* SiO2(0001) (α-quartz, 9.7 geminal SiOH/nm²), ordered monolayer of the silanetriol C6H8O3Si (O-H* + R-Si(OH)3 → O-Si(OH)2R* + H2O, R = phenyl), 4.87 molecules per nm², 2 per cell: BEEF-vdW on rev-vdW-DF2 geometries (remark: not checked against measurements; the silanes aren't cross-linked; includes a rearrangement of the surface) ΔE_rxn per molecule (vs uncoated surface + gas, negative if favourable) -0.23 eV
* rutile GeO2 (P42/mnm), vacancy of O, charge +1, spin 1/2, about C2v symmetry, nucleus: O with 3 Ge at 1.86 to 1.95 Å, 1.86 Å from the atom with the most spin: r2SCAN on HSE06 geometries (remark: this charge is never the stable one) ¹⁷O CQ 8.95 MHz, net spin within the atom's Voronoi cell 0.097 electrons